Simulation summary

monoclinic HfO2 (P21/c), F on O's site next to interstitial F, charge +1, spin 1/2, on the O site with 3 Hf at a mean 2.08 Å, about C1 symmetry, nucleus: Hf with 7 O at 2.06 to 2.20 Å, 2.16 Å from the atom with the most spin by PBEsol on HSE06 geometries (remark: a lower, rearranged state exists; the isotropic part lacks core polarization) => ¹⁷⁷Hf Fermi contact hyperfine interaction -16.7 MHz, axial hyperfine constant b of hafnium-177 with A∥ = a + 2b -0.62 MHz
HfSiO4 (I41/amd), N on O's site next to a vacancy of O, charge 0, spin 1/2, about Cs symmetry, nucleus: Hf with 1 N at 2.11 Å and 7 O at 2.12 to 2.33 Å, 3.54 Å from the atom with the most spin by DD-PBE0 on HSE06 geometries (remark: this charge is never the stable one; the isotropic part lacks core polarization) => ¹⁷⁷Hf Fermi contact hyperfine interaction 64.6 MHz, axial hyperfine constant b of hafnium-177 with A∥ = a + 2b 3.75 MHz
HfZrO4 (Pc, monoclinic), (V_{O} + F_{O}) complex, polar orthorhombic phase, Hf and Zr in alternate (001) planes, charge 0, spin 1/2, on the O site with 2 Hf and 1 Zr at a mean 2.11 Å and the O site with 2 Hf and 2 Zr at a mean 2.19 Å, about C1 symmetry, nucleus: Hf with 5 O at 2.09 to 2.22 Å and 1 F at 2.19 Å, 3.21 Å from the atom with the most spin by hybrid DFT (HSE06) (remark: hardly checked against measurements for such a metal; the orbital term is left out, and may be large; the isotropic part lacks core polarization) => ¹⁷⁷Hf Fermi contact hyperfine interaction -22.1 MHz, axial hyperfine constant b of hafnium-177 with A∥ = a + 2b 5.46 MHz